Computed values

monoclinic Mn2VO5 [C2/c] | r²SCAN+U | free path beyond which half of the heat is carried at 300 K by the Boltzmann equation in r2SCAN+U 8.2 nm | share of the heat-carrying phonons' scattering that is by four-phonon collisions at 300 K by the Boltzmann equation in r2SCAN+U 11.7 % | share of the lattice thermal conductivity in r2SCAN+U at 300 K that is left in grains of 50 nm 76 %
inverse spinel nickel ferrite [Imma] | r²SCAN+U | free path beyond which half of the heat is carried at 300 K by the Boltzmann equation in r2SCAN+U 175.5 nm | share of the heat-carrying phonons' scattering that is by four-phonon collisions at 300 K by the Boltzmann equation in r2SCAN+U 4.0 %
triclinic Mn2FeWO6 [P1] | r²SCAN+U | free path beyond which half of the heat is carried at 300 K by the Boltzmann equation in r2SCAN+U 28.9 nm | share of the heat-carrying phonons' scattering that is by four-phonon collisions at 300 K by the Boltzmann equation in r2SCAN+U 8.1 %
monoclinic WSi2O6 [C2/c] | r²SCAN+U | free path beyond which half of the heat is carried at 300 K by the Boltzmann equation in r2SCAN+U 17.2 nm | share of the heat-carrying phonons' scattering that is by four-phonon collisions at 300 K by the Boltzmann equation in r2SCAN+U 13.6 %
alpha-chromia | r²SCAN+U | free path beyond which half of the heat is carried at 300 K by the Boltzmann equation in r2SCAN+U 120.9 nm | share of the heat-carrying phonons' scattering that is by four-phonon collisions at 300 K by the Boltzmann equation in r2SCAN+U 1.9 %
GaCr(BO3)2 [R-3] | r²SCAN+U | free path beyond which half of the heat is carried at 300 K by the Boltzmann equation in r2SCAN+U 69.0 nm | share of the heat-carrying phonons' scattering that is by four-phonon collisions at 300 K by the Boltzmann equation in r2SCAN+U 2.8 %
orthorhombic Ti2VO4 [Fdd2] | r²SCAN+U | free path beyond which half of the heat is carried at 300 K by the Boltzmann equation in r2SCAN+U 40.4 nm | share of the heat-carrying phonons' scattering that is by four-phonon collisions at 300 K by the Boltzmann equation in r2SCAN+U 3.0 %
ferberite (iron tungstate) | r²SCAN+U | free path beyond which half of the heat is carried at 300 K by the Boltzmann equation in r2SCAN+U 13.4 nm | share of the heat-carrying phonons' scattering that is by four-phonon collisions at 300 K by the Boltzmann equation in r2SCAN+U 5.5 % | share of the lattice thermal conductivity in r2SCAN+U at 300 K that is left in grains of 50 nm 71.2 %
inverse spinel FeGa2O4 [Imma] | r²SCAN+U | free path beyond which half of the heat is carried at 300 K by the Boltzmann equation in r2SCAN+U 122.7 nm | share of the heat-carrying phonons' scattering that is by four-phonon collisions at 300 K by the Boltzmann equation in r2SCAN+U 3.6 % | share of the lattice thermal conductivity in r2SCAN+U at 300 K that is left in grains of 50 nm 37.6 %
orthorhombic CaMg14FeO16 [Pmmm] | r²SCAN+U | free path beyond which half of the heat is carried at 300 K by the Boltzmann equation in r2SCAN+U 146.6 nm | share of the heat-carrying phonons' scattering that is by four-phonon collisions at 300 K by the Boltzmann equation in r2SCAN+U 4.6 %
SrMn2O(PO4)2 [C2] | r²SCAN+U | free path beyond which half of the heat is carried at 300 K by the Boltzmann equation in r2SCAN+U 11.4 nm | share of the heat-carrying phonons' scattering that is by four-phonon collisions at 300 K by the Boltzmann equation in r2SCAN+U 20.5 %
SrV4O9 [P4/n] | r²SCAN+U | free path beyond which half of the heat is carried at 300 K by the Boltzmann equation in r2SCAN+U 53.3 nm | share of the heat-carrying phonons' scattering that is by four-phonon collisions at 300 K by the Boltzmann equation in r2SCAN+U 7.1 %
monoclinic V3Si2O8 [Pc] | r²SCAN+U | free path beyond which half of the heat is carried at 300 K by the Boltzmann equation in r2SCAN+U 87.2 nm | share of the heat-carrying phonons' scattering that is by four-phonon collisions at 300 K by the Boltzmann equation in r2SCAN+U 2.0 %